Simulation summary

Crystal; Space group; System; Theory; Result
rock-salt TaC; Fm-3m; +1.5% uniaxial strain along [110]; HSE06 hybrid DFT; "electronic DOS in a window of about ±0.2 eV centered on the Fermi energy 0.253 states/eV per atom; average electron speed at the Fermi level 11.78 10⁵ m/s; strain energy E_s 3.990 meV atom⁻¹; σ (uniaxial, tension positive) 7.754 GPa"
NbPd₆Sn; P4/mmm, No. 123; -; WC; electronic DOS in a window of about ±0.2 eV centered on the Fermi energy 0.577 states/eV per atom